Formula	Symmetry	System	Theory	Remark	Formation energy [eV]
La9Co2Sn3	P-3m1	neutral Co vacancy, 28-atom cell, from the pure elements	HSE06	doubtful: it includes the strain energy of another functional's geometry	-0.18
Nb4GaC2P	P-6m2, No. 187	neutral niobium self-interstitial (Nb_i), 32-atom supercell, elemental reference states	r2SCAN+rVV10+SOC	doubtful: it includes the strain energy of another functional's geometry	1.34